Calculated properties

[GGA-PBEsol] Ga5AlAs6 [P3m1, trigonal], neutral Al-on-As antisite defect (Al_As) (site 2 of 6), 36-atom supercell, referenced to the pure elements (remark: doubtful: it includes the strain energy of another functional's geometry): formation energy = 2.40 eV